At the r2SCAN meta-GGA level, ScTa3O9 (Pnma, #62) shows a D_calc of 8.383 g cm⁻³, an average nearest-neighbor distance of 1.979 Å, a cell length a of 6.276 Å, a unit-cell parameter b of 7.482 Å, a unit-cell edge length c of 12.35 Å and an average distance from the Sc site to its 9 nearest neighbors of 2.342 Å.
According to HSE06 hybrid DFT, Pb2NiF6 (P-3m1, #164) has a D_calc of 8.060 g cm⁻³, an average nearest-neighbor distance of 2.133 Å, a cell length a of 5.727 Å, a unit-cell edge length c of 4.258 Å and an average distance from the Pb site to its 12 nearest neighbors of 2.756 Å.
At the r2SCAN meta-GGA level, BaAgCu2 (R-3m, #166) shows a D_calc of 6.588 g cm⁻³, an average nearest-neighbor distance of 2.720 Å, a cell length a of 4.458 Å, a unit-cell edge length c of 16.35 Å and an average distance from the Cu site to its 6 nearest neighbors of 2.635 Å.
At the r2SCAN meta-GGA level, HfNi6As (P4/mmm, #123) shows a D_calc of 10.60 g cm⁻³, an average nearest-neighbor distance of 2.517 Å, a cell length a of 3.632 Å, a unit-cell edge length c of 7.192 Å and an average distance from the Hf site to its 12 nearest neighbors of 2.599 Å.
At the r2SCAN meta-GGA level, Lu2RuIr (Fm-3m, #225) shows a D_calc of 14.59 g cm⁻³, an average nearest-neighbor distance of 2.875 Å, a cell length a of 6.641 Å and an average distance from the Lu site to its 8 nearest neighbors of 2.875 Å.
At the r2SCAN meta-GGA level, Ta2Ag2C (R-3m, #166) shows a D_calc of 12.67 g cm⁻³, an average nearest-neighbor distance of 2.455 Å, a cell length a of 3.069 Å, a unit-cell edge length c of 28.41 Å and an average distance from the Ag site to its 13 nearest neighbors of 3.040 Å.
According to GGA-PBEsol, ScNi2Sb (Fm-3m, #225) has a D_calc of 8.030 g cm⁻³, an average nearest-neighbor distance of 2.672 Å, a cell length a of 6.171 Å and an average distance from the Sc site to its 8 nearest neighbors of 2.672 Å.
At the r2SCAN meta-GGA level, InSnPS6 (R3, #146) shows a D_calc of 4.038 g cm⁻³, an average nearest-neighbor distance of 2.324 Å, a cell length a of 6.172 Å, a unit-cell edge length c of 17.09 Å and an average distance from the In site to its 6 nearest neighbors of 2.656 Å.
At the r2SCAN meta-GGA level, W2Mo4AlGa (P-1, #2) (chemically ordered, P-1) shows a D_calc of 11.60 g cm⁻³, an average nearest-neighbor distance of 2.544 Å, a cell length a of 6.976 Å, a unit-cell parameter b of 7.018 Å and a unit-cell edge length c of 8.575 Å.
According to GGA-PBEsol, BaMnSb (P4/nmm, #129) (remark: not the ground state) has a D_calc of 6.159 g cm⁻³, an average nearest-neighbor distance of 2.976 Å, a cell length a of 4.715 Å, a unit-cell edge length c of 7.618 Å and an average distance from the Sb site to its 4 nearest neighbors of 2.763 Å.
At the r2SCAN meta-GGA level, Ti6Co5Ir (Immm, #71) shows a D_calc of 7.845 g cm⁻³, an average nearest-neighbor distance of 2.586 Å, a cell length a of 4.259 Å, a unit-cell parameter b of 6.017 Å, a unit-cell edge length c of 12.79 Å and an average distance from the Ir site to its 8 nearest neighbors of 2.639 Å.
According to r2SCAN meta-GGA, Ca4NiSe6 (R-3c, #167) has a D_calc of 4.306 g cm⁻³, an average nearest-neighbor distance of 2.658 Å, a cell length a of 11.46 Å, a unit-cell edge length c of 14.09 Å and a mean distance between the Se site and its first-shell neighbors of 2.498 Å.
According to r2SCAN meta-GGA, Y3TaS7 (Cmcm, #63) has a D_calc of 4.379 g cm⁻³, an average nearest-neighbor distance of 2.545 Å, a cell length a of 8.866 Å, a unit-cell parameter b of 12.64 Å, a unit-cell edge length c of 9.099 Å and a mean distance between the S site and its first-shell neighbors of 2.615 Å.
According to HSE06+D3, C10H6Te2 (P-1, #2) has a D_calc of 2.673 g cm⁻³, an average nearest-neighbor distance of 1.260 Å, a cell length a of 5.797 Å, a unit-cell parameter b of 8.151 Å, a unit-cell edge length c of 10.38 Å and an average distance from the Te site to its 2 nearest neighbors of 2.073 Å.
At the r2SCAN meta-GGA level, B4NAsSb2 (P3m1, #156) shows a D_calc of 5.480 g cm⁻³, an average nearest-neighbor distance of 1.965 Å, a cell length a of 3.424 Å, a unit-cell edge length c of 11.21 Å and a mean distance between the B site and its first-shell neighbors of 2.064 Å.
At the r²SCAN+D3(BJ) level, C6H18N8O6Se2 (P-1) shows a D_calc of 2.070 g cm⁻³, an average nearest-neighbor distance of 1.119 Å, a cell length a of 6.949 Å, a unit-cell parameter b of 7.146 Å, a unit-cell edge length c of 7.951 Å and a mean distance between the Se site and its first-shell neighbors of 1.834 Å.